First-principles data

Task: estimate the r2SCAN+rVV10 shifted to the HSE06 gap result for Li2TcI6 (R-3).
Answer: refractive index at long wavelengths 2.51, electronic permittivity 6.32, refractive index at 589 nm 3.53, birefringence at long wavelengths 0.008, birefringence at 589 nm 0.485 and onset of direct absorption at 1 per μm 1.88 eV

Task: estimate the r²SCAN result for Y8Ga3Se4S (R-3m).
Answer: mean Bader basin volume (Y) 16.5 Å³, mean Bader basin volume (Ga) 33.9 Å³, mean Bader basin volume (Se) 32.2 Å³ and mean Bader basin volume (S) 29.0 Å³

Q: What does HSE06 give for Y2MgIrO6 (P21/c)?
A: The sizes of the largest moments within atomic spheres (Ir) is 0.51 μB.

Q: What does r²SCAN give for Zr5Ga2Sb (I4/mcm)?
A: The unscreened plasma energy of free electrons is 2.56 eV, the least unscreened plasma energy over polarisations is 2.20 eV, the lowest plasmon is 16.59 eV, the sunlight absorbed by an opaque piece is 48 %, the daylight through a 10 nm film is 32 % and the width of hyperbolic range is 0.00 eV.

Task: estimate the r²SCAN result for Ti4Ir3Zn (Fmmm).
Answer: field gradient Vzz (Ti) 1.14 ×10²¹ V/m², field gradient's asymmetry (Ti) 0.31, quadrupole coupling size (Ti) 6.83 MHz, highest NQR line (Ti) 1.45 MHz, field gradient Vzz (Zn) -2.16 ×10²¹ V/m² and field gradient's asymmetry (Zn) 0.67

Q: What does r²SCAN give for LaYSc (P4/nmm)?
A: The resistivity times mean free path along worst axis is 115 ×10⁻¹⁶ Ω m².

Task: estimate the r2SCAN+rVV10 result for LiPaBr5 (C2/c).
Answer: electron mass (at 3° from [101]) 20 m_e

Q: What does r²SCAN give for ScZrCo (Cmc21)?
A: The resistivity times mean free path along worst axis is 25.3 ×10⁻¹⁶ Ω m².

Q: What does r²SCAN give for Sc6SnGe2Te3 (C2/m)?
A: The states at the Fermi level per eV per atom of its element (Sc 3d) is 0.23, the states at the Fermi level per eV per atom of its element (Sn 5s) is 0.001, the states at the Fermi level per eV per atom of its element (Sn 5p) is 0.20, the states at the Fermi level per eV per atom of its element (Ge 4s) is 0.001, the states at the Fermi level per eV per atom of its element (Ge 4p) is 0.081 and the states at the Fermi level per eV per atom of its element (Te 5s) is 0.001.

Q: What does HSE06 give for LiMgSeI (R3m)?
A: The computed band gap is 4.03 eV.

Q: What does r2SCAN+rVV10 give for NaIrH2Cl8 (C2/m)?
A: The electrons per atom (filled shells, Ir 5d) is 6.8, the band centre from the valence band top (filled shells, Ir 5d) is -3.82 eV, the electrons per atom (filled shells, H 1s) is 0.4, the band centre from the valence band top (filled shells, H 1s) is -5.64 eV, the electrons per atom (filled shells, Cl 3p) is 5.3 and the band centre from the valence band top (filled shells, Cl 3p) is -2.29 eV.

Q: What does r²SCAN give for Nb6MoCr (I4/mmm)?
A: The resistivity times mean free path along worst axis is 10.3 ×10⁻¹⁶ Ω m² and the spin polarisation of current is 6 %.